With r2SCAN+rVV10 shifted to the HSE06 gap, we obtain for K2Li2ThTe4 (C2/m) a refractive index at 589 nm (nearly perpendicular to the bc plane) of 2.69, a refractive index at 589 nm (along b) of 2.81 and a refractive index at 589 nm (at 4° from c) of 2.84.
With r2SCAN+rVV10, we obtain for Ac1 Br6 Na1 Tl2 (P21/c) a field gradient Vzz (Na) of 0.21 ×10²¹ V/m², a field gradient's asymmetry (Na) of 0.56, a quadrupole coupling size (Na) of 0.524 MHz, a highest NQR line (Na) of 0.275 MHz, a field gradient Vzz (Tl) of -4.53 ×10²¹ V/m² and a field gradient's asymmetry (Tl) of 0.83.
With r²SCAN, we obtain for YMg2Au4Al (R-3m) (remark: metallic, and in good metals electrons carry most of the heat) a bulk over shear modulus of 2.67, a longitudinal sound speed of 3.68 km/s, a transverse sound speed of 1.84 km/s, a mean sound speed of 2.06 km/s, a Debye temperature of 231 K and a minimum lattice thermal conductivity of 0.58 W/(m K).
Calculations on In4 Mg3 Zr1 (I4/mmm) with r²SCAN yield a field gradient Vzz (Zr) of -0.52 ×10²¹ V/m², a field gradient's asymmetry (Zr) of 0.00, a quadrupole coupling size (Zr) of 2.20 MHz, a highest NQR line (Zr) of 0.661 MHz, a field gradient Vzz (In) of -9.27 ×10²¹ V/m² and a field gradient's asymmetry (In) of 0.91.
With r2SCAN+U, we obtain for CsNaNpI6 (P-31c) a volume of 53.4 Å³ per atom.
Calculations on Cs1 P1 S5 Ti1 (P-1) with r2SCAN+rVV10 yield a volume of 26.2 Å³ per atom.
Calculations on Sc3Ag4Ge2Si2 (Immm) with r²SCAN yield a mean interband ε2 from 800 to 2500 nm of 19.
Calculations on Cs3PtH5 (P4/mbm) with r2SCAN with spin–orbit coupling yield a valence spin splitting of 0.00 meV, a valence spin splitting coefficient α of 0.00 eV Å, a conduction spin splitting of 0.00 meV and a conduction spin splitting coefficient α of 0.00 eV Å.